With r²SCAN+rVV10, we obtain for the reaction O-GaEt2* + N2O → O-GaEt(OEt)* + N2 (oxidant's insertion; following O-H* + GaEt3 → O-GaEt2* + C2H6; the grafted Ga is bonded to one O and one OH of the surface) on α-cristobalite SiO2(101) with 4.9 single silanols per nm² (1.63 nm² cell) an energy of the slab's highest occupied state with respect to vacuum prior to reaction of -6.14 eV, a slab LUMO energy relative to vacuum before the reaction step of -1.47 eV and a change in the supercell dipole moment along the outward surface normal from the pre-reaction surface to the TS of 0.21 e Å.